Calculated properties

1. FeCN2 (P-6m2): OFR2 magnetization M 0.00 μB per atom
2. ZnRuMnMo (F-43m), in the unit cell of MoMnFeZn: r²SCAN magnetization M 0.79 μB per atom
3. Fe5Si (P-62m), +1% equibiaxial strain in (0001): OFR2 magnetization M 0.82 μB per atom
4. U2Rh2Sn (P4/mbm), +4.5% biaxial strain in the (001) plane: GGA-PBEsol magnetization M 0.51 μB per atom
5. MoWFe2S8 (Imm2): LDA magnetization M 0.20 μB per atom
6. FeLuSrBaO6 (F-43m): PBEsol+U magnetization M 0.30 μB per atom
7. CrPdTe4 (P2/m): HSE magnetization M 0.47 μB per atom
8. 1T-MnTe2 (P-3m1): LDA+SOC magnetization M 0.89 μB per atom
9. Fe3Cu5 (P2/m), at 8 GPa: HSE magnetization M 0.00 μB per atom
10. CoTa (P4/mmm): r²SCAN (remark: not the ground state) magnetization M 0.92 μB per atom
11. AlRh3Gd2 (R-3m), at a pressure of 5 GPa: r²SCAN magnetization M 2.38 μB per atom
12. PtMnFe2 (Fm-3m): GGA-PBEsol magnetization M 2.10 μB per atom
13. VZr2HfN4 (Cm), +1.5% axial strain along [100] at fixed cross-section: HSE magnetization M 0.00 μB per atom
14. MnSe (P-3m1), -1% equibiaxial strain in (0001): r²SCAN magnetization M 0.00 μB per atom
15. Ni9Y2Mg (R3m): r²SCAN magnetization M 0.23 μB per atom
16. CuNi6Fe (P4/mmm): r²SCAN magnetization M 0.86 μB per atom
17. L12 TiCo3 (Pm-3m), -1.5% uniaxial strain along [111]: r²SCAN (remark: doubtful) magnetization M 0.70 μB per atom
18. NiCo3 (P4/mmm): r²SCAN magnetization M 1.56 μB per atom
19. Al4CuMn3 (Pmmm), +1.2% equibiaxial strain in (001): BLYP magnetization M 0.65 μB per atom
20. Fe4TiMg (F-43m): GGA-PBEsol (remark: doubtful) magnetization M 0.89 μB per atom
21. Pt6IrMn (I4/mmm), +1.2% equibiaxial strain in (001): GGA-PBEsol magnetization M 0.00 μB per atom
22. FeNiSb2O8 (Cmmm): r²SCAN (remark: doubtful) magnetization M 0.37 μB per atom
23. CrLaO4 (I41/a), ferromagnetic: PBEsol+SOC magnetization M 0.17 μB per atom
24. PtCoMg4Ba2 (Amm2), 44% unlike-species pairs, Amm2 ordering: GGA-PBEsol magnetization M 0.01 μB per atom
25. Co4PtNi3 (C2/m), -1.5% biaxial strain in the (100) plane: r²SCAN magnetization M 1.22 μB per atom
26. USbS (P4/nmm): HSE magnetization M 0.97 μB per atom
27. PuB12 (Fm-3m), [001] axis strained uniaxially by +2%: PBEsol+SOC magnetization M 0.29 μB per atom
28. U2AsN2 (P-3m1): PBEsol+SOC (remark: doubtful) magnetization M 0.39 μB per atom
29. MnFeCo3Ni3 (P4mm): GGA-PBEsol magnetization M 1.35 μB per atom
30. CuNi6Ir (P4/mmm): HSE12 magnetization M 0.80 μB per atom
31. Au3Co3Fe (Cm): r²SCAN magnetization M 1.26 μB per atom
32. InMoMg2O6 (R3), -1% equibiaxial strain in (0001): CAM-B3LYP magnetization M 0.10 μB per atom